Simulation summary

MoReS<sub>3</sub>Se (space group Pm), two-dimensional crystal, 1 monolayer
functional: rVV10
density of electronic states g(E) within roughly 0.2 eV on either side of the Fermi level: 0.555 states/eV per atom

Heusler Co2MnGa (space group Fm-3m)
functional: PBEsol
density of electronic states g(E) within roughly 0.2 eV on either side of the Fermi level: 0.575 states/eV per atom
avg. Fermi velocity v<sub>F</sub>: 1.914 10⁵ m/s
spin polarisation near the Fermi level: 68.62 %
largest on-site spin moment: 2.602 μB
expt.: ordered moment = 3 μB (L21, for Mn)

Zr<sub>2</sub>CSe (space group R-3m)
functional: PBEsol
density of electronic states g(E) within roughly 0.2 eV on either side of the Fermi level: 0.297 states/eV per atom
avg. Fermi velocity v<sub>F</sub>: 3.637 10⁵ m/s

Ti<sub>3</sub>Nb<sub>2</sub>N<sub>5</sub> (space group I4/mmm), (110) face, 6.4-Å-thick slab
functional: PBEsol
density of electronic states g(E) within roughly 0.2 eV on either side of the Fermi level: 0.464 states/eV per atom

B2 IrAl, (110) face, 12.7-Å-thick slab
functional: PBEsol
density of electronic states g(E) within roughly 0.2 eV on either side of the Fermi level: 0.280 states/eV per atom

metallic rhodium, (11-20) thin film, thickness ~8 Å, Mo replacing the outermost Rh atoms
functional: PBEsol
density of electronic states g(E) within roughly 0.2 eV on either side of the Fermi level: 1.747 states/eV per atom

FeNiB2 (space group Pmn21), (100) surface, 6.1 Å film
functional: PBE
remark: doubtful
density of electronic states g(E) within roughly 0.2 eV on either side of the Fermi level: 0.574 states/eV per atom

PbSi<sub>2</sub>Ge<sub>3</sub> (space group Imm2), (010) face, 12.2-Å-thick slab
functional: AM05
density of electronic states g(E) within roughly 0.2 eV on either side of the Fermi level: 0.200 states/eV per atom

TiTaN (space group Cmmm), (100) surface, 3.5 Å film
functional: PBEsol
density of electronic states g(E) within roughly 0.2 eV on either side of the Fermi level: 0.777 states/eV per atom

ZrPtSi<sub>2</sub> (space group Pmc2<sub>1</sub>), (010) face, 6.9-Å-thick slab
functional: PBEsol
density of electronic states g(E) within roughly 0.2 eV on either side of the Fermi level: 0.724 states/eV per atom

Cd (space group I4/mmm), (101) surface, 13.9 Å film
functional: r2SCAN+rVV10
density of electronic states g(E) within roughly 0.2 eV on either side of the Fermi level: 0.388 states/eV per atom

Zr<sub>4</sub>CN<sub>3</sub> (space group C2/m), (010) face, 4.9-Å-thick slab
functional: PBE
density of electronic states g(E) within roughly 0.2 eV on either side of the Fermi level: 0.433 states/eV per atom

MoFe<sub>2</sub>B<sub>4</sub> (space group Immm), (001) face, 18.8-Å-thick slab
functional: LDA (VWN)
density of electronic states g(E) within roughly 0.2 eV on either side of the Fermi level: 0.585 states/eV per atom
spin polarisation near the Fermi level: -49.65 %
largest on-site spin moment: 1.406 μB

1T-Nb2CS2 (space group P-3m1)
functional: rSCAN
density of electronic states g(E) within roughly 0.2 eV on either side of the Fermi level: 0.271 states/eV per atom

B27 titanium monosilicide, (100) face, 16.1-Å-thick slab
functional: PBEsol
density of electronic states g(E) within roughly 0.2 eV on either side of the Fermi level: 0.497 states/eV per atom

Hf<sub>3</sub>TiC<sub>2</sub>N<sub>2</sub> (space group P4mm), (110) face, 9.1-Å-thick slab
functional: PBE
density of electronic states g(E) within roughly 0.2 eV on either side of the Fermi level: 0.177 states/eV per atom

Li<sub>2</sub>AgCd, (110) thin film, thickness ~9 Å, Hg replacing the outermost Ag atoms
functional: vdW-DF-C09
density of electronic states g(E) within roughly 0.2 eV on either side of the Fermi level: 0.421 states/eV per atom

θ-Al2Cu (space group I4/mcm), (101) surface, 5.6 Å film
functional: PBEsol
density of electronic states g(E) within roughly 0.2 eV on either side of the Fermi level: 0.399 states/eV per atom

BeSiCTe (space group R3m)
functional: PBE+D3(BJ)
density of electronic states g(E) within roughly 0.2 eV on either side of the Fermi level: 0.194 states/eV per atom
avg. Fermi velocity v<sub>F</sub>: 6.029 10⁵ m/s

delta′-dititanium nitride (space group I4<sub>1</sub>/amd)
functional: r²SCAN
density of electronic states g(E) within roughly 0.2 eV on either side of the Fermi level: 0.415 states/eV per atom

HfZrN2 (space group P-6m2), (11-20) surface, 7.9 Å film
functional: WC
density of electronic states g(E) within roughly 0.2 eV on either side of the Fermi level: 0.537 states/eV per atom

ZrTiSe<sub>4</sub> (space group P2/m), two-dimensional crystal, 4L
functional: r2SCAN+D3(BJ)
remark: doubtful
density of electronic states g(E) within roughly 0.2 eV on either side of the Fermi level: 0.115 states/eV per atom

tantalum metal (space group Im-3m), (001) face, 21.3-Å-thick slab
functional: PBE
density of electronic states g(E) within roughly 0.2 eV on either side of the Fermi level: 1.113 states/eV per atom

cubic dititanium carbide, (001) face, 6.4-Å-thick slab
functional: PBEsol
density of electronic states g(E) within roughly 0.2 eV on either side of the Fermi level: 0.777 states/eV per atom

FeB-type zirconium monosilicide, (010) face, 5.7-Å-thick slab
functional: PBEsol
density of electronic states g(E) within roughly 0.2 eV on either side of the Fermi level: 0.430 states/eV per atom

Nb<sub>2</sub>V<sub>2</sub>CN<sub>3</sub> (space group Imm2), (100) face, 7.2-Å-thick slab
functional: PBE
density of electronic states g(E) within roughly 0.2 eV on either side of the Fermi level: 0.679 states/eV per atom

Mg<sub>2</sub>PdZn (space group P4/mmm), (110) face, 6.8-Å-thick slab
functional: PBEsol
density of electronic states g(E) within roughly 0.2 eV on either side of the Fermi level: 0.338 states/eV per atom

FeB-type manganese monoboride (space group Pnma)
functional: LDA
density of electronic states g(E) within roughly 0.2 eV on either side of the Fermi level: 0.796 states/eV per atom
spin polarisation near the Fermi level: 28.77 %
largest on-site spin moment: 1.625 μB

hcp aluminum (space group P6<sub>3</sub>/mmc)
functional: PBE
density of electronic states g(E) within roughly 0.2 eV on either side of the Fermi level: 0.413 states/eV per atom
avg. Fermi velocity v<sub>F</sub>: 15.16 10⁵ m/s

PdNiSi<sub>2</sub> (space group Pmc2<sub>1</sub>), (110) face, 8.8-Å-thick slab
functional: PBE
density of electronic states g(E) within roughly 0.2 eV on either side of the Fermi level: 0.380 states/eV per atom

ZrSnS2Se2 (space group Pm), sheet, 3 layers
functional: PBE+D3(BJ)
density of electronic states g(E) within roughly 0.2 eV on either side of the Fermi level: 0.173 states/eV per atom

MgSn (space group Pmmn)
functional: PBEsol
density of electronic states g(E) within roughly 0.2 eV on either side of the Fermi level: 0.467 states/eV per atom